First-principles data

According to PBEsol, B1 In1 N2 in P3m1 (remark: doubtful) has a total (electronic + ionic) dielectric constant of 24.4.

According to PBEsol, MgSeO$_4$ (magnesium selenate) in Cmcm has a total (electronic + ionic) dielectric constant of 7.3.